## 4H-SiC, Ga–O complex (Ga_Si–O_C), 4H polytype, -1 charge state, at the C site with 4 Si neighbors at 1.89 Å and the Si site with 4 C neighbors at 1.89–1.90 Å
r²SCAN results
remark: such values missed their lab check
Si 2p EB(defective) − EB(pristine) in the initial-state picture for an atom 4.1 Å from the defect centre: -0.48 eV